Calculated properties

adlayer of OH on the Al-terminated (110) surface of D0₂₃-type ZrAl₃, in-plane cell area 1.47 nm² by RPBE//rev-vdW-DF2 (remark: not checked against measurements; the surface itself rearranges; at best metastable in rev-vdW-DF2; lies above a mixture of thinner and denser layers in rev-vdW-DF2; may be far too high, as forms that rebuild the surface were set aside) => average formation energy per adsorbate with respect to H₂O and H₂ gases, 18.4 adsorbates/nm² -0.77 eV